First-principles data

1. Mn3FeTe4 (space group #164): GGA-PBEsol net magnetization 1.53 μ_B/atom
2. ZrTiSi2, (100) film, about 8 Å thick (on the ordered crystal's own axes), with V for the outermost Ti: GGA-PBE net magnetization 0.17 μ_B/atom
3. FeMoSi2 (space group #4): GGA-PBE net magnetization 0.18 μ_B/atom
4. hexagonal close-packed Ni(0001) surface, 16.3 Å thick film: GGA-PBEsol net magnetization 0.65 μ_B/atom
5. FeCoNi2 (space group Pmmm), (110) surface, 6.0 Å film: GGA-PBEsol net magnetization 1.45 μ_B/atom
6. β-MnB: GGA-PBEsol net magnetization 0.89 μ_B/atom [experimental value: saturation moment per atom = 0.96 μB]
7. FeCoNi, thin film exposing the (001) face, slab thickness of about 12 Å, indexed in the ordered cell, Fe atoms nearest the surface replaced with Mo: BLYP net magnetization 0.95 μ_B/atom
8. WZrSi2, thin film exposing the (010) face, slab thickness of about 10 Å, indexed in the ordered cell, Zr atoms nearest the surface replaced with V: r²SCAN net magnetization 0.53 μ_B/atom
9. CoNb2O6 (space group #12): GGA-PBE net magnetization 0.33 μ_B/atom
10. Rh, thin film exposing the (11-20) face, thickness ≈ 8 Å, Co substituted for the outermost Rh: GGA-PBEsol net magnetization 1.07 μ_B/atom
11. CoCuAl2 (space group #123): GGA-PBEsol net magnetization 0.10 μ_B/atom
12. RuCo2 (space group P-3m1), (0001) surface, 6.1 Å film: GGA-PBEsol (remark: not the ground state; doubtful) net magnetization 0.84 μ_B/atom
13. Mn2RuGe (space group Ama2), (100) surface, 6.1 Å film: RPBE net magnetization 1.42 μ_B/atom
14. GdSb, thin film exposing the (001) face, ~9 Å thick: GGA-PBEsol net magnetization 3.52 μ_B/atom
15. WMo2Si6, thin film exposing the (001) face, film thickness ca. 10 Å, Miller indices {100} in the underlying tetragonal lattice, Ti substitution at the outermost Mo positions: GGA-PBEsol net magnetization 0.05 μ_B/atom
16. RhCo (space group #166): GGA-PBE net magnetization 0.93 μ_B/atom
17. WGeSi, thin film exposing the (100) face, thickness ≈ 8 Å, V substituted for the outermost Ge: GGA-PBEsol net magnetization 0.14 μ_B/atom
18. CoFe(010) surface (space group #65), 8.0 Å thick film: GGA-PBEsol net magnetization 2.23 μ_B/atom
19. PtFe, (110) film, about 8 Å thick: LDA net magnetization 1.67 μ_B/atom
20. ramsdellite MnO2 (space group #62): HSEsol (remark: not the ground state) net magnetization 1.00 μ_B/atom
21. TiCrTe4 (space group #12), nanosheet, 1 layer thick: rev-vdW-DF2 net magnetization 0.43 μ_B/atom
22. cubic CaRuO3 (space group #221): GGA-PBE net magnetization 0.37 μ_B/atom
23. fcc Co(001) surface, 5.2 Å thick film: WC net magnetization 1.76 μ_B/atom
24. TiVMo2S8 (space group #2): LDA net magnetization 0.00 μ_B/atom
25. RhCuF8(100) surface (space group #44), 6.2 Å thick film: r2SCAN+rVV10 net magnetization 0.20 μ_B/atom
26. ReWS3Se (space group P3m1): LDA net magnetization 0.00 μ_B/atom
27. RuCoGeSi(001) surface (space group #4), 14.1 Å thick film: GGA-PBEsol net magnetization 0.21 μ_B/atom
28. FePtNi2(110) surface (space group #74), 6.3 Å thick film: GGA-PBEsol net magnetization 1.19 μ_B/atom
29. MnCoPd2 (space group Pmmm): revPBE net magnetization 1.60 μ_B/atom
30. Ti2Fe3Ga (space group #194): r²SCAN (remark: doubtful) net magnetization 0.60 μ_B/atom
31. FeCo2(0001) surface (space group #164), 12.3 Å thick film: GGA-PBE net magnetization 2.00 μ_B/atom
32. MnBi2Te4 (space group R-3m), sheet, 2 layers: vdW-DF-cx net magnetization 0.71 μ_B/atom